gas-phase MoOCl3 + AlH3 ligand-exchange product complex before dissociation into MoH(O)Cl2 and AlH2Cl, doublet
functional: ωB97X-D3(BJ)
Mo–Cl distance (bond broken in the reaction): 4.30 Å
Mayer bond order of the reaction's scissile Mo–Cl bond: 0.00
Al–H distance (bond broken in the reaction): 3.62 Å
Mayer bond order of the reaction's scissile Al–H bond: 0.00
Mo–H distance (bond formed in the reaction): 1.68 Å
Mayer bond order (MBO) of the Mo–H bond created during the reaction: 0.94

α-cristobalite SiO2(101) with 4.9 single silanols per nm², reaction O-SiH3* + NH2 → O-SiH2* + NH3 (hydrogen abstraction by a radical; following O-H* + SiH3(NiPr2) → O-SiH3* + HNiPr2; the grafted Si is bonded to one O of the surface), 1.63 nm² cell
functional: rev-vdW-DF2//r2SCAN+rVV10
remark: not checked against measurements; depends by tenths of an eV on whether the radical is hydrogen-bonded; depends on whether the radical takes a hydrogen bond
barrier height ΔE‡ referenced to the adsorbed reactant state: 0.07 eV
energy of the transition state with respect to the infinitely separated reactants: -0.39 eV
reverse barrier from the adsorbed products: 1.05 eV
largest energy rise from any state to any later state along the reaction coordinate, including product desorption: 0.57 eV

otherwise H-covered Si(001)-2×1, reaction SiHCl3(g) → SiHCl2* + Cl* (dissociative adsorption; SiHCl2 goes to the Si atom and Cl to the Sb atom) at the two atoms of one dimer (bare Si and bare Sb), 2.36 nm² cell
functional: HSE06-D3(BJ)//r2SCAN+rVV10
remark: not checked against measurements; other bonds change too; the surface rearranged as it relaxed
E_rxn (product vs. separated reactants): -0.23 eV

Ru(0001)-(2×2) with 0.25 ML of O in hcp sites, C atom (bonded to 3 H and C; 2.4 Å above the adsorbate-free surface's top heavy atom) of intact adsorbed Si(OEt)4, coverage 0.99 per nm²
functional: r2SCAN+rVV10
C–H bond length: 1.09 Å
bond length d(C-C): 1.51 Å

Pca2_1 ZrO2:Ge (6.25% of cation sites) with the dopants placed in successive adjacent cation planes perpendicular to the polar phase's c axis, stress-free, Zr30Ge2O64 cell, uniform polarization reversal with the polar and spacer layers swapping roles
functional: DFT (PBEsol)
remark: the same calculation in r2SCAN+rVV10 missed its lab check; real films switch at far lower fields
Ec,int from the path's maximum slope, forward direction: 5.1 MV/cm
intrinsic coercive field for backward switching, from the steepest slope of the energy path: 7.7 MV/cm

CH3CH(CH3)NC(CH3)NC(CH3)CH3 adsorbed on Al/Ni-terminated NiAl(110)
functional: detailed balance with unit sticking on optB88-vdW//rev-vdW-DF2
remark: the same calculation in rev-vdW-DF2 missed its lab check on binding energies
log10 of the desorption rate constant in s⁻¹ at 200 °C: 2.8
log10 of the desorption rate constant in s⁻¹ at 300 °C: 5.9
log10 of the desorption rate constant in s⁻¹ at 400 °C: 8.1

rutile TiO2 with 2 Dy for Ti and 1 O vacancy in 16 formula units, lowest arrangement found, stress-free, space group P1, the ideal rutile cell's axes a ≤ b, single domain at 0 K and fixed strain
functional: DFT-LDA
remark: the same calculation in r2SCAN+rVV10 missed its lab check; the rutile cell is partly reconstructed; the rutile cell can't hold a distortion that may lower it; the cell is polar, so this may be a frozen ferroelectric's response; undoped rutile TiO2 comes out much too soft
orientationally averaged static dielectric constant: 96.0
a-axis static dielectric constant: 64.1
static dielectric tensor component εbb: 56.9
static relative permittivity along the c axis: 167

monoclinic HfO2 (P21/c), Ti on Hf's site, neutral, 1e20 defects/cm³
functional: PBEsol (partly with r2SCAN force constants) + T-matrix and Boltzmann transport
remark: the same calculation in r2SCAN missed its lab check; the host's anharmonic force constants fit less well than usual
average rate of phonon scattering by defects at 1.5 THz from bond-stiffness changes alone: 0.70 ns⁻¹
average rate of phonon scattering by defects at 2 THz from bond-stiffness changes alone: 4.0 ns⁻¹
average rate of phonon scattering by defects at 3 THz from bond-stiffness changes alone: 34 ns⁻¹
average rate of phonon scattering by defects at 4 THz from bond-stiffness changes alone: 29 ns⁻¹
average rate of phonon scattering by defects at 6 THz from bond-stiffness changes alone: 31 ns⁻¹
average rate of phonon scattering by defects at 8 THz from bond-stiffness changes alone: 46 ns⁻¹

4H-SiC (P63mc) with In on 2.08% of the Si sites (1.0×10²¹ cm⁻³), periodic array of neutral dopants, site beside 4 C (hexagonal), at the undoped r2SCAN lattice, site symmetry 3m, no spin-orbit coupling
functional: HSE06 on r2SCAN geometries
remark: not checked against measurements
calculated Eg (undoped host): 3.136 eV

bare Mo(110) versus amorphous SiO2 with 4.1 OH per nm², initial uptake of Mo(CO)6 after the inhibitor HCOOH (100 Pa; a full layer wherever it stays), precursor at 10 Pa
functional: transition-state theory on optB88-vdW//r2SCAN+rVV10 (no better than guessing on published processes)
remark: r2SCAN+rVV10 missed its lab check on sticking probabilities; first steps on ideal surfaces, not a film's selectivity; one patch of a glass that a learned potential made; the slab has a lower form; this approach missed its lab check on selectivity; uptake on SiO2 is rough
log10 of the uptake selectivity for Mo(110) over SiO2 (ratio of rates) at 150 °C: -7.9
log10 of the uptake selectivity for Mo(110) over SiO2 (ratio of rates) at 250 °C: -7.2

wurtzite GaN with Mg on 25% of the cation sites and Si on 25% of the cation sites, stress-free, one quasi-random Ga24Mg12Si12N48 cell, uniform polarization reversal through the layered hexagonal structure
functional: r2SCAN meta-GGA
remark: the same calculation in r2SCAN+rVV10 missed its lab check; real films switch at far lower fields
Ec,int from the path's maximum slope, forward direction: 42.5 MV/cm
intrinsic coercive field for backward switching, from the steepest slope of the energy path: 43.9 MV/cm

fivefold-coordinated site on the α-AlF3 (01-12) surface, reaction Al(py)* + 3 F* → Al vacancy + AlF3(py)(g) (py = pyridine) at a top Al atom (originally bonded to 5 F), 1.92 nm² cell
functional: HSE06-D3(BJ)//r2SCAN+rVV10
remark: not checked against measurements
desorption energy (E_des) of the etch product: 5.43 eV

hcp Ca, r2SCAN structure
functional: HSE06 + Boltzmann transport with a constant mean free path
remark: the same calculation in r2SCAN missed its lab check; the mean Hall coefficient's sign depends on the scattering that is assumed
ordinary low-field Hall coefficient RH for B ∥ a at 295 K (negative for electrons): -0.738 ×10⁻¹⁰ m³/C
ordinary Hall coefficient R0 in the low-field limit (T = 295 K, H ∥ c, negative for electrons): -0.803 ×10⁻¹⁰ m³/C
directionally averaged low-field Hall coefficient R0 at T = 295 K: -0.760 ×10⁻¹⁰ m³/C

4H-SiC (P63mc), As on Si's site next to C on Si's site, 4H polytype, charge +1, C1 symmetry, local vibrational mode: the 3rd highest of 6 found about its light atoms, mostly of atoms other than the defect's C, in a phonon gap
functional: r2SCAN meta-GGA
remark: the defect has a further local mode, which wasn't calculated
normalised kinetic energy distribution (KED) weight of the C atom contributing more to the mode out of 2 nearby: 0.16
proportion of the vibrational mode's kinetic energy localised on one carbon atom 1.68 Å from the defect's carbon: 0.14
proportion of the vibrational mode's kinetic energy localised on the carbon neighbour with the greater share among the 2 at 1.67 Å from the defect's carbon: 0.12
fraction of the mode's kinetic energy on a C atom 1.67 Å from the defect C (smaller fraction of 2 such atoms): 0.11
fraction of the mode's kinetic energy on a nearby C atom (smaller contribution of 2 such atoms): 0.03
proportion of the vibrational mode's kinetic energy localised on one carbon atom 1.69 Å from the defect's carbon: 0.03

hcp Os
functional: r2SCAN (VASP)
remark: not checked against measurements
spin-summed Fermi surface area: 54.3 Å⁻²
Fermi velocity averaged over the Fermi surface: 8.46 ×10⁵ m/s
DOS at EF: 0.571 states/(eV atom)

the Σ13 (510)[001] symmetric tilt grain boundary in C11b WSi2
functional: DFT (PBEsol)
remark: not checked against measurements
ideal work of separation: 4.34 J/m²

amorphous In-Ga-Zn oxide (In:Ga:Zn = 3:1:2), O atom (neighbours In at 2.16 Å (which has 5 O), In at 2.16 Å (5 O), Ga at 2.17 Å (5 O), In at 2.24 Å (6 O)), defect-free, quenched sample 4, 1 eV broadening, energy scale calibrated to ZnO's measured peak
functional: r2SCAN with a full core hole
remark: not checked against measurements; a learned potential made the glass
O K-edge absorption intensity at the top of peak 1 of 3 (as a cross section): 0.74 Mb
O K-edge XANES peak height (absolute cross section, 2nd of 3 peaks): 0.55 Mb
σ_abs at the 3rd of 3 O K-edge peaks: 1.05 Mb

chain-C6 adsorbed on Ni/Si-terminated NiSi(111), chain-C6: a chain of bare carbon atoms
functional: RPBE//rev-vdW-DF2
remark: the same calculation in rev-vdW-DF2 missed its lab check; the surface itself rearranges
formation energy ΔEf with respect to gaseous CH4 and H2: 13.23 eV

zinc-blende SiGe (F-43m), Br migration by the interstitial mechanism, an ordered alloy, path: the lowest for long-range travel, charge +1
functional: HSE06 hybrid DFT
remark: an unconfirmed saddle; not checked against measurements
Em: 1.77 eV

gas-phase dissociative electron attachment e⁻ + Hf(vinyl)Cl3 → HfCl3 + C2H3⁻
functional: PBE0-D3(BJ)//ωB97X-D3(BJ)
remark: not checked against measurements
thermodynamic energy threshold E_thr at 0 K: 3.13 eV

layered hexagonal (held flat) Al0.67Sc0.33N with La on 8.33% of the cation sites, clamped to the wurtzite phase's (0001) plane at +1% biaxial strain, one quasi-random Al28Sc16La4N48 cell
functional: HSE06 on r2SCAN+rVV10 geometries
remark: not checked against measurements
valence band maximum relative to that of the wurtzite film, aligned at the anions: 0.82 eV
conduction band offset (this phase's CBM minus the wurtzite film's, aligned on the anions): -0.79 eV

free-standing ZrO2 slab (parent phase: tetragonal P42/nmc, orientation: (001), cation layers: 6), indexed on a 3.6 × 3.6 × 5.2 Å cell, with 1 NH3 taken up on each face per 26 Å² cell
functional: one-shot HSE06 on r2SCAN+rVV10 orbitals and geometries
remark: not checked against measurements; the film left that phase as it relaxed, and what it became depends on the search; sensitive to the arrangement of H; the k-mesh can miss a band edge
IP (surface with the higher vacuum level): 6.67 eV
IP (surface with the lower vacuum level): 6.64 eV
electron affinity χ on the side with the higher vacuum level: 1.76 eV
depth of the conduction band minimum below the lower of the two surface vacuum levels: 1.73 eV
calculated band gap (counting any surface states): 4.91 eV

gaseous MoH, name: molybdenum monohydride
functional: B2GP-PLYP-D3(BJ)//ωB97X-D3(BJ)
remark: not checked against measurements; spin-contaminated
VEA: 0.40 eV

adsorbate-free W(110) surface, ordered monolayer of the carboxylic acid C9H18O2 (R-COOH → RCOO* + ½ H2, R = octyl)
functional: BEEF-vdW on rev-vdW-DF2 geometries
remark: not checked against measurements; a small difference, which magnifies errors; at one density or more, a carboxylate has bent over, and binds through its carbon too
grafting energy per additional molecule between grafting densities of 3.54 and 4.04 nm⁻² (negative = favourable): -2.1 eV
grafting energy per additional molecule between grafting densities of 4.04 and 4.72 nm⁻² (negative = favourable): -3.8 eV